DFT results

We ran RPBE//rev-vdW-DF2 on Al(CH$_{3}$) on Al/Ni-terminated NiAl(110) in the presence of preadsorbed CH (6.4 × 10¹⁴ cm⁻²) (supercell area of 0.94 nm²) (remark: the same calculation in rev-vdW-DF2 missed its lab check on clean surfaces; the layer has a lower arrangement that the search missed) and found that its E$_{f}$ [reference phases: Al(s), CH$_{4}$(g), H$_{2}$(g)] is -0.24 eV and its change in adsorption energy relative to the clean surface (positive = weaker binding) is -0.19 eV.

When near-interfacial V_O in an amorphous ZrO$_{2}$/Al$_{2}$O$_{3}$ bilayer, both layers amorphous (distance to interface 2 = 2.0 Å, in a-Al$_{2}$O$_{3}$, neighbors 3 × Al, 1 × Zr, E$_{F}$ − E$_{VBM}$(a-ZrO$_{2}$) = 0, μ from the O$_{2}$ molecule) is calculated with r²SCAN (remark: one site in one model; not checked against measurements), the formation energy of the defect with charge q = 0 is 6.42 eV.

We ran HISS on F on O's site in amorphous In-Ga-Zn oxide (In:Ga:Zn = 3:1:2) (at an O site originally bonded to Ga at 1.88 Å, Zn at 2.01 Å, In at 2.10 Å, In at 2.16 Å, Fermi level at the conduction band minimum, against ½F2 and ½O2) (remark: a learned potential made the glass; not checked against measurements; one site in one model; may include the glass's own relaxation) and found that its formation energy at charge +1 is -0.48 eV.

We ran HISS on an interstitial N$_{2}$ molecule in amorphous In-Ga-Zn oxide (In:Ga:Zn = 2:1:3) (relative to N$_{2}$ in the gas phase, Fermi level at the CBM, averaged over positions next to voids) (remark: a learned potential made the glass; not checked against measurements; without dispersion) and found that its formation energy at charge 0 is 1.69 eV.

When the SiClN(CH$_{3}$)$_{2}$ adsorbate on the Co/Si-terminated CoSi(100) facet is calculated with RPBE//rev-vdW-DF2 (remark: the same calculation in rev-vdW-DF2 missed its lab check), the formation energy, gas references CH$_{4}$, NH$_{3}$, SiH$_{4}$, HCl and H$_{2}$ is 0.91 eV.

We ran r2SCAN+rVV10//rev-vdW-DF2 on cyclic CH$_{2}$CH$_{2}$CHCHCH adsorbed on the Ni(111) surface (remark: the same calculation in rev-vdW-DF2 missed its lab check) and found that its formation energy referenced to gas-phase CH$_{4}$ and H$_{2}$ is 4.57 eV.

We ran optB88-vdW//rev-vdW-DF2 on cyclo[CCHCHCHCH] adsorbed on Ni/Si-terminated NiSi(010) (axes b < a < c) (remark: the same calculation in rev-vdW-DF2 missed its lab check) and found that its formation energy referenced to gas-phase CH$_{4}$ and H$_{2}$ is 4.95 eV.

When Sc(N(CH3)2)2 adsorbed on Al/Sc-terminated Al3Sc(111) is calculated with rev-vdW-DF2 (remark: this method missed its lab check), the E$_{f}$ (vs. Sc(s), CH$_{4}$(g), NH$_{3}$(g), H$_{2}$(g)) is 1.09 eV.

We ran HSE06 on interstitial O in amorphous In-Ga-Zn oxide (In:Ga:Zn = 1:3:2) (at a site where it rests at charge 0 as a peroxide ion, with O bonded to Ga at 1.87 Å, Zn at 2.13 Å, In at 2.46 Å, and O bonded to In at 2.18 Å, In at 2.26 Å, Fermi level at the conduction band minimum, against ½O2) (remark: a learned potential made the glass; not checked against measurements, and a related check on crystals missed; a single hole may be bound too weakly; one site in one model) and found that its formation energy at charge -1 is -0.06 eV.

We ran rev-vdW-DF2 on AlF$_{2}$(ads) on Ir(111) (remark: this method missed its lab check) and found that its E$_{f}$ [reference phases: Al(s), HF(g), H$_{2}$(g)] is -4.16 eV.

When atomic B on B-precovered Mo(110) (23.2 B/nm²) (supercell area of 1.12 nm²) is calculated with r2SCAN+rVV10//rev-vdW-DF2 (remark: the same calculation in rev-vdW-DF2 missed its lab check on clean surfaces), the formation energy referenced to gas-phase BH$_{3}$ and H$_{2}$ is -2.00 eV and the change in adsorption energy relative to the clean surface (positive = weaker binding) is -0.93 eV.

We ran rev-vdW-DF2 on SiClCH2CHCH2 adsorbed on δ-Ni2Si(100) (b < a < c setting) with Ni termination (remark: this method missed its lab check) and found that its formation energy relative to CH$_{4}$(g), SiH$_{4}$(g), HCl(g) and H$_{2}$(g) is 0.06 eV.

We ran rev-vdW-DF2 on CH3C adsorbed on Si-terminated tetragonal MoSi2(112) (remark: this method missed its lab check) and found that its formation energy referenced to gas-phase CH$_{4}$ and H$_{2}$ is 1.38 eV.

We ran RPBE//rev-vdW-DF2 on CF$_{2}$ adsorbed on Ru(0001) with an C precoverage of 3.9 nm⁻² (supercell area of 1.02 nm²) (remark: the same calculation in rev-vdW-DF2 missed its lab check on clean surfaces; the search may have missed a lower arrangement of the layer) and found that its E$_{f}$ [HF(g)/CH$_{4}$(g)/H$_{2}$(g) reference] is 2.85 eV and its change in adsorption energy relative to the clean surface (positive = weaker binding) is 0.11 eV.

We ran r2SCAN+rVV10//rev-vdW-DF2 on AlH(N(CH3)2) adsorbed on Al-terminated γ-TiAl(110) (remark: the same calculation in rev-vdW-DF2 missed its lab check; the slab's lower magnetic state isn't used) and found that its E$_{f}$ (vs. Al(s), CH$_{4}$(g), NH$_{3}$(g), H$_{2}$(g)) is 0.35 eV.

We ran DD-PBE0 on an interstitial O2 molecule in amorphous In-Ga-Zn oxide (In:Ga:Zn = 5:1:3) (at a site beside a void where it rests at charge 0 as a triplet O2 molecule, with O bonded to no metal, and O bonded to In at 2.59 Å, Fermi level at the conduction band minimum, against O2 gas) (remark: a learned potential made the glass; not checked against measurements, and a related check on crystals missed; without dispersion; one site in one model) and found that its formation energy at charge 0 is 0.66 eV, its formation energy at charge -1 is -0.07 eV and its formation energy at charge -2 is -0.22 eV.

When the O-site F dopant in a-InGaZnO$_{4}$ (3 K/ps quench) (O site originally coordinated by Ga (1.84 Å) and two In (2.06, 2.12 Å), E$_{F}$ at the CBM, referenced to ½F$_{2}$ and ½O$_{2}$) is calculated with HSE06 (remark: a learned potential made the glass; not checked against measurements; one site in one model), the formation energy at charge +1 is -0.58 eV and the formation energy at charge -1 is 1.03 eV.

When Si(CH$_{3}$)$_{2}$(ads) on Cu(111) is calculated with rev-vdW-DF2 (remark: this method missed its lab check), the E$_{f}$ [CH$_{4}$(g)/SiH$_{4}$(g)/H$_{2}$(g) reference] is 0.18 eV.

We ran RPBE//rev-vdW-DF2 on CH$_{3}$CHNHCH$_{3}$(ads) on Rh(111) (remark: the same calculation in rev-vdW-DF2 missed its lab check) and found that its E$_{f}$ [CH$_{4}$(g)/NH$_{3}$(g)/H$_{2}$(g) reference] is 2.98 eV.

We ran rev-vdW-DF2 on the CH$_{3}$CCC adsorbate on the Co/Si-terminated CoSi$_{2}$(110) facet (remark: this method missed its lab check) and found that its formation energy referenced to gas-phase CH$_{4}$ and H$_{2}$ is 4.87 eV.

When Hf(N(CH3)2)2 adsorbed on Hf/N-terminated HfN(100) is calculated with RPBE//rev-vdW-DF2 (remark: the same calculation in rev-vdW-DF2 missed its lab check; the program warned about an electronic state), the E$_{f}$ (vs. Hf(s), CH$_{4}$(g), NH$_{3}$(g), H$_{2}$(g)) is 3.84 eV.

We ran HSE06 (relaxed in HSE06) on interstitial O in amorphous In-Ga-O with an In/Ga atomic ratio of 1/2 (site of a peroxide dumbbell at defect charge 0, one O lying 1.93 Å from Ga and 2.58 Å from In, its partner 2.09 and 2.22 Å from two In atoms, Fermi level at E$_{C}$, half of one O$_{2}$ molecule as reference) (remark: a learned potential made the glass; not checked against measurements, and a related check on crystals missed; one site in one model) and found that its formation energy at charge 0 is 0.77 eV, its formation energy at charge -1 is 0.21 eV and its formation energy at charge -2 is -1.32 eV.

When PF$_{2}$(ads) on PtSi(011) (b < a < c setting) with outermost Si layer is calculated with r2SCAN+rVV10//rev-vdW-DF2 (remark: the same calculation in rev-vdW-DF2 missed its lab check), the E$_{f}$ [HF(g)/PH$_{3}$(g)/H$_{2}$(g) reference] is -1.53 eV.

We ran r2SCAN+rVV10//rev-vdW-DF2 on cyclo[C(CH$_{2}$CH$_{3}$)(SiCl$_{2}$)CHCHCHCH] adsorbate on the Si-terminated (111) surface of NiSi$_{2}$ (remark: the same calculation in rev-vdW-DF2 missed its lab check) and found that its formation energy relative to CH$_{4}$(g), SiH$_{4}$(g), HCl(g) and H$_{2}$(g) is 4.75 eV.

When an interstitial N$_{2}$ molecule in amorphous In-Ga-Zn oxide (In:Ga:Zn = 2:1:2) (at a site beside a void where it rests at charge 0 as an N2 molecule, with N bonded to In at 2.48 Å, and N bonded to Zn at 2.38 Å, Fermi level at the conduction band minimum, against N2 gas) is calculated with DD-PBE0 (remark: a learned potential made the glass; not checked against measurements; without dispersion; one site in one model; includes a lasting rearrangement of the glass), the formation energy at charge 0 is 1.53 eV.

We ran HSE06 (relaxed in HSE06) on the O$_{2}$ interstitial in amorphous In-Ga oxide with a cation ratio of In:Ga = 2:1 (at a site beside a void where it rests at charge 0 as a triplet O2 molecule, with O bonded to In at 2.60 Å, and O bonded to In at 2.54 Å, Fermi level at the conduction band minimum, against O2 gas) (remark: a learned potential made the glass; not checked against measurements, and a related check on crystals missed; without dispersion; one site in one model; includes a lasting rearrangement of the glass) and found that its formation energy at charge 0 is 0.78 eV, its formation energy at charge -1 is -0.01 eV and its formation energy at charge -2 is -0.94 eV.

We ran HSE06 on N on O's site in amorphous Ga2O3 (at an O site originally bonded to Ga at 1.86 Å, Ga at 1.90 Å, Ga at 1.92 Å, Fermi level at the conduction band minimum, against ½N2 and ½O2) (remark: a learned potential made the glass; not checked against measurements, and a related check on crystals missed; a single hole may be bound too weakly; one site in one model) and found that its formation energy at charge 0 is 4.92 eV.

We ran HSE06 on the O-site N dopant in amorphous InGaZnO (In/Ga/Zn = 4/2/3) (fourfold O site in the pristine host with Zn at 2.08 Å and In at 2.11, 2.18 and 2.21 Å, E$_{F}$ = E$_{C}$, ½N$_{2}$ and ½O$_{2}$ as references) (remark: a learned potential made the glass; not checked against measurements, and a related check on crystals missed; one site in one model) and found that its formation energy at charge +1 is 5.79 eV and its formation energy at charge -1 is 4.30 eV.

When interstitial hydrogen near the interfaces of Si$_{3}$N$_{4}$ with the two polar faces of Al$_{0.25}$Ga$_{0.75}$N (5.8 Å into the Al0.25Ga0.75N from interface 2, the N face, (000-1), of Al0.25Ga0.75N against Si3N4, bonded to 1 N at charge +1, bonded to 3 Al at charge -1, Fermi level at the VBM of Al0.25Ga0.75N, against H2 molecules) is calculated with HSE06 (remark: one site in one model; its depth differs with its charge; not checked against measurements), the formation energy of the defect with charge q = -1 is 4.75 eV.

We ran rev-vdW-DF2 on Ir(cyclo[CCHCHCHCH])(CO)2 adsorbed on Al/Ir-terminated IrAl(110) (remark: this method missed its lab check) and found that its E$_{f}$ (vs. Ir(s), CH$_{4}$(g), H$_{2}$O(g), H$_{2}$(g)) is 7.82 eV.

When H interstitial in amorphous In$_{2}$O$_{3}$ (mean over sites, Fermi level at the conduction band minimum, against ½H$_{2}$) is calculated with DD-PBE0 (remark: a learned potential made the glass; not checked against measurements; some of its traps are shallow in r2SCAN, and may ionise in a larger cell), the formation energy at charge -1 is 0.56 eV.

We ran HISS on oxygen interstitial (O_i) in a-In-Ga-Zn-O with In:Ga:Zn = 3:2:1 (site geometry at q = 0: peroxide, O(1)–In 2.12, 2.18 Å, O(2)–In 2.19, 2.25 Å, E$_{F}$ = E$_{C}$, ½O$_{2}$ reference) (remark: a learned potential made the glass; not checked against measurements, and a related check on crystals missed; a single hole may be bound too weakly; one site in one model; includes a lasting rearrangement of the glass) and found that its formation energy at charge -1 is -0.08 eV.